DFT results

[HSE06+D3] Ga(NH2)F2 (Imm2): mean atomic volume = 10 Å^3/atom
[PBEsol] hexagonal KAgSb (#194): mean atomic volume = 32 Å^3/atom
[r2SCAN+U] monoclinic LaCo₃O₆ (#12): calculated min. direct gap = 2.85 eV
[PBEsol] MgPt2Cd (P4/mmm): electron-phonon resistivity at 300 K along the direction of highest conductivity = 2.99 micro-ohm cm, ρ_max/ρ_min over crystal directions = 1.35, phonon-limited electrical resistivity at 77 K from the Ziman formula = 0.73 micro-ohm cm, temperature coefficient of resistivity (TCR) due to electron-phonon scattering at 300 K = 0.35 % per K, τ_Drude(300 K) = 27.5 fs, plasma frequency (PBEsol) = 7.01 eV
[r2SCAN] LiCuAl (P-62m): formation enthalpy = -0.2 eV/atom
[r2SCAN+rVV10] hexagonal Ba₂Zn₂I (#194): formation enthalpy = -0.8 eV/atom
[r2SCAN+rVV10] monoclinic In₃SeS₂ (#8): formation enthalpy = -0.7 eV/atom
[r2SCAN] orthorhombic La₃GeN (#62): ρ = 6.52 g/cm3, formation energy ΔEcp relative to the most competing phases = 27 meV/atom, E_coh per atom = 5.14 eV/atom, density of states at the Fermi energy = 0.61 per eV per atom
[r2SCAN+rVV10] rhombohedral AgLuS₂ (#160): total magnetic moment per atom = 0.0 Bohr magnetons per atom
[HSE06] rhombohedral UO₂F₂ (uranium difluoride dioxide) (#166): calculated min. direct gap = 4.99 eV
[r2SCAN] tetragonal Cr₃Mn₂ZnSi₉ (#107): ρ = 5.59 g/cm3, E_coh per atom = 4.23 eV/atom, density of states at the Fermi energy = 0.069 per eV per atom
[a learned potential, quasi-harmonic to first order, on a structure that the potential relaxed and DFT didn't] orthorhombic MoGaB (#63): direction-averaged linear CTE at 300 K (MLIP) = 8.1 10⁻⁶/K, MLIP-predicted mean CLTE, 300 K to 1000 K = 9.1 10⁻⁶/K, MLIP-predicted mode-averaged Gruneisen parameter at T = 300 K = 1.82, thermal pressure coefficient αK_T at 300 K (MLIP) = 5.24 MPa/K, linear thermal expansion coefficient along the a axis at 300 K from a machine-learning potential = 7.5 10⁻⁶/K, αb (300 K, MLIP) = 12.1 10⁻⁶/K
[r2SCAN+rVV10] Ca3Au5P4 (R-3m): formation enthalpy = -0.8 eV/atom
[r2SCAN+rVV10] cubic K₂Na(BF₄)₃ (#198) (remark: without LO-TO splitting): maximum zone-center phonon frequency (no LO-TO splitting) = 1148 cm^-1
[HSE06] orthorhombic BaAg₃CuS₃ (#63): calculated min. direct gap = 2.19 eV
[r2SCAN] tetragonal YBiV₂O₈ (#82): total magnetic moment per atom = 0.0 Bohr magnetons per atom
[PBEsol] cubic ordered Sr₀.₅Ca₀.₅Hg (#225), wavelength: 633, thickness: 10: plasma energy (minimum over polarisation directions) = 5.41 eV, optical transmission window width above the lowest-energy plasmon = 0.00 eV, reflectance at 633 nm = 67 %, plasmonic figure of merit −ε′/ε″ at 633 nm = 0.95, CIELAB lightness = 85, CIE a* = -1
[r2SCAN] Lu3MgRu2 (P4/mmm): ρ = 9.91 g/cm3, formation energy ΔEcp relative to the most competing phases = -11 meV/atom, E_coh per atom = 4.96 eV/atom, density of states at the Fermi energy = 0.61 per eV per atom
[r2SCAN, for the best-conducting or the mean polarisation] tetragonal LuPt₂Al₂ (#139): lowest plasmon energy ħω_p (highest-conductivity or averaged polarization) = 16.79 eV
[r2SCAN+rVV10] orthorhombic Ba₂PdTe₄ (#71): mean atomic volume = 34 Å^3/atom
[r2SCAN+rVV10] RhSbS (P213): total magnetic moment per atom = 0.0 Bohr magnetons per atom
[linear response in PBEsol] orthorhombic Pd₄BiAs₃ (#44): electron-phonon coupling constant λ = 0.48
[at 0 K, r2SCAN] rhombohedral Rb₃MoO₃F₃ (#146): max. clamped EO coefficient rij = 3.57 pm/V, clamped Pockels figure of merit n³r maximised over direction = 12.5 pm/V, maximum clamped EO figure of merit n³r/εr (εr in the field direction) = 1.86 pm/V
[LDA] monoclinic AgBr₂ (#12): total magnetic moment per atom = 0.0 Bohr magnetons per atom